Computed values

According to SG4, IrV7 in #139 has a near-Fermi-level density of states (DOS, window half-width ≈ 0.2 eV) of 0.898 states/eV per atom.
At the DFT-LDA level, V3Re4Si in Pmmm (on the lattice of V3Mn4Si) shows a near-Fermi-level density of states (DOS, window half-width ≈ 0.2 eV) of 0.545 states/eV per atom.
According to WC, ordered TaW0.8Mo0.2 in #123 (+1.5% uniaxial strain parallel to [110]) has a near-Fermi-level density of states (DOS, window half-width ≈ 0.2 eV) of 0.689 states/eV per atom.
According to optB88-vdW, Pt3Si in #12 (-3% biaxial strain parallel to (100)) has a near-Fermi-level density of states (DOS, window half-width ≈ 0.2 eV) of 0.300 states/eV per atom.
At the HSE06 hybrid DFT level, ordered ReSi0.5Ge0.5 in #4 shows a near-Fermi-level density of states (DOS, window half-width ≈ 0.2 eV) of 0.485 states/eV per atom.
At the DFT (PBEsol) level, ZnPtHfMg in #131 (+2.4% biaxial strain parallel to (001)) shows a near-Fermi-level density of states (DOS, window half-width ≈ 0.2 eV) of 0.439 states/eV per atom, an E_strained − E_unstrained of 5.956 meV per atom and an average in-plane stress (tensile positive) of 1.999 GPa.
According to DFT-LDA, Cr3Sn in Pm-3n has a near-Fermi-level density of states (DOS, window half-width ≈ 0.2 eV) of 0.954 states/eV per atom.
According to DFT-LDA, Ni3VTi2 in #166 (-1% uniaxial strain parallel to [1-100]) has a near-Fermi-level density of states (DOS, window half-width ≈ 0.2 eV) of 1.356 states/eV per atom.